Compound  Space group  Method  D_calc [g/cm^3]  ΔE vs. competing phases [meV per atom]  Cohesive energy per atom [eV/atom]
Na2LiGa3Te6  I4/mcm  r²SCAN+rVV10  5.13  41  3.01